Calculated properties

tantalum trialuminide (I4/mmm), TiAl3-type (D0_22), 0.2 at.% Al-rich; RPBE + dilute-defect thermodynamics (remark: the same calculation in r2SCAN missed its lab check on diffusion in compounds; a lower path may exist); effective activation energy at 300 °C of diffusion by the Ta vacancy, formation plus migration (in the basal plane) 3.96 eV; effective activation energy at 300 °C of diffusion by the divacancy, formation plus migration (in the basal plane) 3.92 eV